[Stillinger-Weber (force field)] Zn3S2Te (P3m1): bulk modulus B0 = 106 GPa